## Ni7Cu3 in C2/m, (100) surface, 12.3 Å film
DFT-LDA results
electron work function: 4.8 eV

## MgZn2SSe2 in P3m1, (11-20) surface, 6.0 Å film
HSEsol results
calculated VBM–CBM gap: 3.2 eV

## cubic ZnCdS2 in F-43m, No. 216, neutral v_S defect (next to 4 Cd), 32-atom cell, from the pure elements
r2SCAN meta-GGA results
defect formation enthalpy ΔHf: 2.1 eV

## In3AlAs2Sb2 in Cm, Si substituting for Sb (site 1 of 4), 1 in 8
optPBE-vdW results
remark: doubtful: it includes the strain energy of another functional's geometry
ΔE_sub: 1.0 eV

## tetragonal Sn4Cu in P4/nbm, No. 125
HSEsol results
D(E) averaged from about 0.2 eV below to about 0.2 eV above EF: 0.376 states/eV per atom

## tetragonal Ga2ZnCuRh4 in P4/mmm, No. 123, Pb_Ga defect (site 2 of 2), 1 in 8
r2SCAN meta-GGA results
ΔE_sub: 1.8 eV

## cubic BiInAg(110) surface in F-43m, No. 216, 4.8 Å film
PBEsol+D3(BJ) results
remark: doubtful: it includes the strain energy of another functional's geometry
γ_surf: 0.8 J/m^2

## PdPtMo, slab cut parallel to the (110) plane, about 11 Å thick (on the ordered crystal's own axes), with Au for the outermost Pd
HSE06 hybrid DFT results
D(E) averaged from about 0.2 eV below to about 0.2 eV above EF: 0.468 states/eV per atom

## Sc3Hf2NbN6 in C2/m, (010) surface, 4.7 Å film
HSE06 hybrid DFT results
electron work function: 2.8 eV

## tetragonal In8AuY2 in P4/mmm, No. 123, neutral C_i defect, 33-atom cell
optPBE-vdW results
D(E) averaged from about 0.4 eV below to about 0.4 eV above EF: 0.422 states/eV per atom

## hexagonal VNbLi2Se4 in P-6m2, No. 187, Na_Li defect, 1 in 8
GW (G0W0 from PBEsol) results
calculated width of the largest electronic gap close to EF: 0.704 eV
calculated ε(lowest unoccupied) − ε(highest occupied): 0.704 eV

## CaNbO3 in R3c
r2SCAN+rVV10 results
D(E) averaged from about 0.4 eV below to about 0.4 eV above EF: 0.329 states/eV per atom

## cubic PdNa2H6(111) surface in Fm-3m, No. 225, 16.7 Å film
r2SCAN meta-GGA results
IP: 6.0 eV

## LiMgN in F-43m, (110) surface, 8.8 Å film
TASK results
IP: 3.9 eV

## α-Li2IrO3 in C2/m, (010) surface, 12.6 Å film
r2SCAN meta-GGA results
γ_surf: 2.6 J/m^2

## tetragonal Y2La9Ca in P4/mmm, No. 123
WC results
D(E) averaged from about 0.4 eV below to about 0.4 eV above EF: 1.551 states/eV per atom

## InGa7Se4S4 in Pm
r2SCAN+D3(BJ) results
lattice parameter a: 6.416 Å
b-axis lattice constant: 3.701 Å
c-axis lattice parameter: 15.96 Å

## cubic InZnNiTi in F-43m, No. 216
WC results
D(E) averaged from about 0.2 eV below to about 0.2 eV above EF: 0.533 states/eV per atom
Fermi velocity averaged over the Fermi surface: 3.779 10⁵ m/s
Hill shear modulus: 40.15 GPa
E_VRH: 110.1 GPa
elastic stiffness c11: 163.5 GPa
elastic stiffness c12: 132.2 GPa

## rhombohedral SmRbSe2 in R-3m, No. 166
HSE06 hybrid DFT results
D(E) averaged from about 0.2 eV below to about 0.2 eV above EF: 0.729 states/eV per atom
electron spin polarization in an energy window around EF: 99.58 %
largest local spin magnetic moment μ_spin: 5.354 μB

## orthorhombic Co3RuSi8 in Fmmm, No. 69, Ni_Co defect (site 2 of 2), 1 in 6
PET-OMat-S (machine-learned potential) results
ΔE_sub: -0.1 eV

## cubic PdBi2(110) surface in Fm-3m, No. 225, 7.2 Å film
MGGAC results
electron work function: 4.4 eV

## orthorhombic Ag4Pt3Cu2 in Imm2, No. 44
MACE-MPA-0 (machine-learned potential) results
polycrystalline shear wave velocity: 1.770 km s⁻¹
Debye temperature derived from elastic moduli: 235.9 K

## YWC2 in Pnma, (110) surface, 7.2 Å film
mTASK results
D(E) averaged from about 0.2 eV below to about 0.2 eV above EF: 0.318 states/eV per atom

## Ba7SrS8 in P-6m2
MACE-MPA-0 (machine-learned potential) results
Hill shear modulus: 20.10 GPa
E_VRH: 51.73 GPa
highest zone-center phonon frequency of the computed cell: 225.5 cm-1
formation energy referenced to the P63/mmc phases of BaS and SrS: 8.023 meV atom⁻¹
ν (Hill average): 0.287
longitudinal wave speed cL in a polycrystal: 4.039 km s⁻¹

## Hf4ZrS10 in C2/m, sheet, 2 layers
rev-vdW-DF2 results
calculated VBM–CBM gap: 1.1 eV

## Mn2Ga2Sn, (0001) film, about 15 Å thick (on the ordered crystal's own axes), with Cd for the outermost Ga
vdW-DF2 results
total magnetic moment per atom: 0.9 μ_B/atom

## tetragonal In4PAsSb2 in P-4m2, No. 115, Pb_In defect (next to 2 P and 2 Sb), 1 in 16
r2SCAN meta-GGA results
calculated ε(lowest unoccupied) − ε(highest occupied): 0.000 eV

## orthorhombic Pt4HfScSi2 in Amm2, No. 38, Ge_Si defect (next to 3 Hf and 6 Pt), 25% Ge
DFT (PBEsol) results
D(E) averaged from about 0.4 eV below to about 0.4 eV above EF: 0.344 states/eV per atom

## orthorhombic Zn5Rh2La(010) surface in Immm, No. 71, 11.2 Å film
DFT (PBEsol) results
γ_surf: 1.2 J/m^2

## CdHgTe2 in Pnma, (001) surface, 18.0 Å film
DFT-LDA results
remark: doubtful: it includes the strain energy of another functional's geometry
γ_surf: 0.1 J/m^2

## tetragonal GaZn2PN4 in I-4, No. 82
r2SCAN meta-GGA results
calculated direct band gap: 3.388 eV

## tetragonal Cd5SeTe4 in I-4m2, No. 119
MACE-MPA-0 (machine-learned potential) results
elastic stiffness c44: 17.64 GPa
ν (Hill average): 0.343
longitudinal wave speed cL in a polycrystal: 3.041 km s⁻¹
polycrystalline shear wave velocity: 1.488 km s⁻¹
Debye temperature derived from elastic moduli: 151.5 K